Simulation summary

With PBEsol, we obtain for PtNi$_2$Pb in I$\bar{4}$m2 (in the unit cell of PtNi$_2$Ga) a net magnetic moment of 0.00 μB/atom.
Calculations on Co$_3$Al$_2$B$_2$ in Cmmm with PBEsol yield a lowest optical phonon at the zone centre (negative if imaginary) of 120.0 cm⁻¹.
Calculations on Nb$_6$PdRh in Pm$\bar{3}$ with HSE06 (remark: doubtful: it includes the strain energy of another functional's geometry) yield an energy of mixing from Nb3Rh and Nb3Pd in the Pm-3n structure of 5.600 meV/atom.
With PBEsol+D3(BJ), we obtain for AlBN2 in P-4m2 a calculated smallest direct gap of 2.939 eV.
Calculations on Ta$_2$Se in P4/nmm (-2.4% uniaxial deformation along [110], cell otherwise fixed) with rVV10 (remark: without LO-TO splitting) yield a highest zone-center phonon frequency of 203 cm-1.
Calculations on ZrHgTe$_2$ in R$\bar{3}$m (in the unit cell of ZrHgSe$_2$) with WC yield a density of states within about 0.2 eV of the Fermi level of 0.290 states/eV per atom and a mean Fermi velocity of 5.778 10⁵ m/s.
Calculations on NbNi$_2$Cu in I4/mmm with LDA yield a density of states within about 0.2 eV of the Fermi level of 0.858 states/eV per atom and a mean Fermi velocity of 2.010 10⁵ m/s.
Calculations on Fe$_2$Ni$_2$Ga in R$\bar{3}$m with SevenNet-0 (machine-learned potential) yield a bulk modulus of 141 GPa.
With PBEsol, we obtain for Zr2MnB4 in Immm a density of states within about 0.4 eV of the Fermi level of 0.496 states/eV per atom, a spin polarisation near the Fermi level of 10.88 %, a shear modulus (Hill average) of 117.8 GPa, a Young's modulus (Hill average) of 292.7 GPa, a highest zone-centre vibration of the computed cell of 919.5 cm⁻¹ and a largest spin moment on one atom of 1.975 μB.
Calculations on alpha-ZrSi with TM (remark: doubtful: it includes the strain energy of another functional's geometry) yield a formation energy of -1.10 eV/atom. In experiments on ZrSi (Pnma), the formation enthalpy is -37 kcal/mol (FeB type, 298 K).
With LDA, we obtain for InTaO$_4$ in F$\bar{4}$3m a calculated band gap of 4.10 eV.
With r²SCAN, we obtain for InNbF6 in Fm-3m a volume of 25.3 Å³/atom.